Computed values

MgZn<sub>4</sub>Be<sub>3</sub>Te<sub>8</sub> [P-4]
functional: r2SCAN meta-GGA
magnetization M: 0.00 μB per atom

RhTaO<sub>4</sub> [I4<sub>1</sub>md]
functional: r2SCAN meta-GGA
magnetization M: 0.00 μB per atom

Li2ScMgSnSb [P3m1]
functional: HSE06 hybrid DFT
mean atomic volume: 20.0 Å³ per atom

Mg<sub>2</sub>ZnN<sub>2</sub> [Ibca]
functional: Meep, on r2SCAN with the gap of HSE06
extinction ratio of the wire grid at 193 nm: 35.9 dB
optical transmission through the wire-grid polarizer (WGP) at 193 nm: 26 %

NbSi<sub>2</sub>N<sub>4</sub> [R3m]
functional: r2SCAN meta-GGA
remark: the magnetic order is undecided
magnetization M: 0.14 μB per atom

Li<sub>2</sub>PdAu [Fm-3m]
functional: r2SCAN meta-GGA
electrical resistivity at 300 K: 4.0 μΩ·cm

BiIrTe [P213], (100) surface
functional: r2SCAN+rVV10
E<sub>vac</sub> − E<sub>VBM</sub>: 4.80 eV

CdZnSe2 [P-4m2]
functional: G0W0@r2SCAN
calculated difference between the direct and fundamental G0W0 band gaps without excitonic effects: 0.00 eV

TiTaNiAl<sub>5</sub> [Pmm2]
functional: r2SCAN meta-GGA
elastic shear modulus: 92.9 GPa
Young modulus: 228 GPa

SrGd2ThAs4 [P2/c]
functional: r2SCAN+rVV10
bulk elastic modulus: 74 GPa

MgZn2As2 [P-3m1], temperature: 300, bands: hse06, carriers: electrons, doping: 19
functional: strained cells' stresses (r2SCAN)
AMSET input longitudinal modulus: 118 GPa

Ca2AuBi [P21/m]
functional: r2SCAN meta-GGA
elastic shear modulus: 27 GPa
Young modulus: 66 GPa

Ba2CuWO6 [C2/m]
functional: r2SCAN+U
magnetization M: 0.00 μB per atom

LiSr<sub>6</sub>CoTa<sub>4</sub>O<sub>18</sub> [P-3]
functional: r2SCAN+rVV10
heat of formation: -3.16 eV atom⁻¹

V<sub>4</sub>NiB<sub>4</sub> [Immm], (121) face, spin-restricted
functional: GGA-PBEsol
surface formation energy: 3.37 J m⁻²

PrNiZnAl<sub>3</sub> [P-6m2]
functional: r2SCAN meta-GGA
heat of formation: -0.52 eV atom⁻¹

Rb<sub>2</sub>Pt<sub>2</sub>Ge [Immm]
functional: r2SCAN meta-GGA
magnetization M: 0.00 μB per atom

In<sub>4</sub>C<sub>6</sub>Te<sub>5</sub> [P3]
functional: r2SCAN+rVV10
magnetization M: 0.00 μB per atom

CuCdAuSiTe4 [I-4], temperature: 600, bands: hse06, carriers: electrons, doping: 19
functional: AMSET without the carriers' screening of phonons (r2SCAN's bands fitted to HSE06's, with spin-orbit coupling)
Fröhlich scattering rate for electrons in the pristine material at 600 K: 32.3 per ps
Seebeck coefficient calculated with AMSET at 600 K and an electron concentration of 10¹⁹ cm⁻³: -243 uV/K

calcium metagermanate perovskite [Pnma]
functional: r2SCAN meta-GGA
electronic contribution to the dielectric constant from r2SCAN: 4.09

Lu<sub>3</sub>S<sub>4</sub> [Cmmm], (100) face
functional: r2SCAN meta-GGA
surface formation energy: 0.68 J m⁻²

KNa<sub>5</sub>AlAs<sub>3</sub> [P-1]
functional: Slack's formula on r2SCAN's elastic constants
κ<sub>L</sub> (Slack, 300 K): 1.8 W/mK

CsPtIrTe<sub>3</sub> [C2/m]
functional: HSE06 hybrid DFT
calculated band gap E<sub>g</sub>: 0.00 eV

Sr<sub>3</sub>PbO<sub>4</sub> [R3m], (21-31) face
functional: r2SCAN meta-GGA
surface formation energy: 0.61 J m⁻²